Calculated properties

* monoclinic C2 O1 Ti3 (space group C2/m, #12), neutral missing Ti atom (VTi) (site 1 of 2), 36 atoms per supercell: HSE near-Fermi-level density of states (DOS, window half-width ≈ 0.4 eV) 0.224 states/eV per atom
* CaYSc2Se4 (space group P2/m), neutral Y interstitial, 32-atom cell: MS1 near-Fermi-level density of states (DOS, window half-width ≈ 0.4 eV) 0.499 states/eV per atom
* Ti2AgAl3 (space group C2/m), Au substituting for Ag, 1 in 6: r2SCAN+SOC near-Fermi-level density of states (DOS, window half-width ≈ 0.4 eV) 0.477 states/eV per atom
* trigonal ordered TiMoSe0.5Te3.5 (space group P3m1, #156), P substitutional on Te (PTe) (site 2 of 7), on 1 of 21 sublattice sites: rVV10 near-Fermi-level density of states (DOS, window half-width ≈ 0.4 eV) 0.426 states/eV per atom
* hexagonal Co1 La6 Zn2 (space group P-62m, #189), neutral missing La atom (VLa) (14-fold site), 27 atoms per supercell: BEEF-vdW near-Fermi-level density of states (DOS, window half-width ≈ 0.4 eV) 1.279 states/eV per atom
* rhombohedral Pd3 Se2 Tl2 (space group R-3m, #166): GGA-PBEsol near-Fermi-level density of states (DOS, window half-width ≈ 0.4 eV) 0.502 states/eV per atom
* tetragonal Al6 Mo1 Ti1 (space group P4/mmm, #123), Si substitutional on Al (SiAl) (next to 8 Al and 4 Ti), on 1 of 24 sublattice sites: SCAN near-Fermi-level density of states (DOS, window half-width ≈ 0.4 eV) 0.319 states/eV per atom
* h-TiAl2, Co substitutional on Al (CoAl) (site 3 of 3), on 1 of 24 sublattice sites: DFT-LDA near-Fermi-level density of states (DOS, window half-width ≈ 0.4 eV) 0.570 states/eV per atom
* cubic N4 Y1 Zr3 (space group Pm-3m, #221), Hf substitutional on Zr (HfZr), on 1 of 12 sublattice sites: r²SCAN near-Fermi-level density of states (DOS, window half-width ≈ 0.4 eV) 0.282 states/eV per atom
* trigonal Mn1 P1 Rh1 (space group P31m, #157), Cu substitutional on Rh (CuRh), on 1 of 9 sublattice sites: HISS near-Fermi-level density of states (DOS, window half-width ≈ 0.4 eV) 0.299 states/eV per atom, degree of spin polarisation around E_F -11.92 %, total spin magnetic moment of the cell 33.02 μ_B, highest spin magnetic moment among all atomic sites 4.102 μ_B
* monoclinic Cu1 Pt1 Te4 (space group P2/m, #10), Co substitutional on Cu (CoCu), on 1 of 8 sublattice sites: r2SCAN+rVV10 near-Fermi-level density of states (DOS, window half-width ≈ 0.4 eV) 0.480 states/eV per atom
* orthorhombic Al6 Fe1 (space group Cmcm, #63): DFT-LDA near-Fermi-level density of states (DOS, window half-width ≈ 0.4 eV) 0.338 states/eV per atom